Formula & Space group & System & Theory & Volume per atom [Å^3/atom] \\
\hline
TiTaMo4 & Cmmm, no. 65 & - & r²SCAN-L & 16.2 \\
BaAu2GaIn & F222, no. 22 & - & r2SCAN & 24.8 \\
Sr3Ca3Pt3AgAu2 & C2 & - & r2SCAN & 26.1 \\
LiInTe2 & P-3m1, no. 164 & pressurized to 4 GPa & HSE06 & 24.5 \\